{"formula": "Li₂Ga₂SiS₆", "sg": "Cc, No. 9", "xc": "PBEsol", "electron band mass [m_e]": 0.43}
{"formula": "SrPbCl₆", "sg": "R3̄m, No. 166", "case": "on the lattice of SrPtCl6", "xc": "rVV10", "electron band mass [m_e]": 0.16}
{"formula": "Ti₃Pt₂NiSi₃", "sg": "P3m1, No. 156", "case": "+2% uniaxial strain along [11-20], other dimensions held", "xc": "PBEsol", "remark": "doubtful", "electron band mass [m_e]": 1.98}
{"formula": "Ca2SOCl2", "sg": "C2", "xc": "HSE06+D3", "electron band mass [m_e]": 0.72}